Simulation summary

Crystal & System & Method & Remark & Estimated residual outward kinetic energy of Pd after escape, for a recoil energy of 5.729 eV [eV] & Estimated residual outward kinetic energy of Pd after escape, for a recoil energy of 7.605 eV [eV] \\
\hline
pristine Pd(111) & recoil ejection of Pd from the surface, Pd at the very top of the surface launched straight out along the normal, 9×Pd-Pd bonds, A = 0.79 nm², T = 0 K & r2SCAN molecular dynamics & not checked against measurements; r2SCAN probably overstates the slab's magnetism & 0.24 & 2.17 \\